Compound; Symmetry; System; Functional; Remark; E_f [eV atom⁻¹]; lab value
Cu3Ni2; P4/mmm; -; SevenNet-0 (machine-learned potential); -; 0.02; -
VSi5C6; P3m1; FM state; LDA; doubtful: it includes the strain energy of another functional's geometry; -0.14; -
La2FeTiS6; Fm-3m; -; LDA; -; -1.57; -
ordered Sr0.5Ca0.5Zr0.5Ti0.5O3; P-421m; -; MACE-MPA-0 (machine-learned potential); -; -3.31; -
potassium calcium trichloride; Pm-3m; -; PBE; -; -2.23; KCaCl3 (orthorhombic, Pnma): formation enthalpy = -1244.3 kJ/mol (298 K)
ordered Hf0.5Zr0.5Cl4; P2; -; LDA; doubtful: it includes the strain energy of another functional's geometry; -2.00; -
L12 Fe3Ga; Pm-3m; -; PBE; doubtful: it includes the strain energy of another functional's geometry; -0.13; -
Zr2W; Cmmm; -; LDA; -; 0.12; -
CuCr4FeS8; F-43m; -; SevenNet-l3i5 (machine-learned potential); -; -0.63; -
BaSrDyNbO6; F-43m; -; SevenNet-0 (machine-learned potential); -; -3.06; -
Sr2ScTaO6; P4/mmm; -; LAK; doubtful: it includes the strain energy of another functional's geometry; -3.49; -
MoSnS2Se2; -; sheet; PBEsol; -; -0.37; -
MoReS6; P4/m; -; PBEsol; -; -0.27; -
VHfTaTe6; P3m1; -; PBE+D3(BJ); -; -0.46; -
Hf2SiC; P4/mmm; -; PET-OMAD-S (machine-learned potential); -; -0.41; -
VReSe4; P-6m2; -; r2SCAN; doubtful: it includes the strain energy of another functional's geometry; -0.47; -
Ni4InBi; F-43m; -; WC; -; 0.18; -
LiSc; P4/mmm; -; LDA; doubtful: it includes the strain energy of another functional's geometry; 0.15; -
W2TeO9; Imma; Imma ordered phase, 44% dissimilar pairs; r2SCAN; doubtful: it includes the strain energy of another functional's geometry; -1.81; -
La2ScAlO6; P4/mmm; -; PBE; doubtful: it includes the strain energy of another functional's geometry; -3.27; -
ZnCrMnO4; C2/c; -; PBE+U; -; -2.12; -
Ti4MoN5; R-3m; -; WC; doubtful: it includes the strain energy of another functional's geometry; -1.63; -
ordered LiCl0.75Br0.25; Cmmm; -; revPBE; -; -1.68; -
AgCu7O4; P2/m; -; PBEsol; -; -0.38; -